First-principles data

CrSe4Ta2Te2 (Pc) by r2SCAN+rVV10 → DOS at E_F with SOC 0.39 per eV per atom
CCa2Ir (P4/mmm) by DFT (r2SCAN) → DOS at E_F with SOC 0.45 per eV per atom, cohesion energy calculated with SO coupling 4.86 eV per atom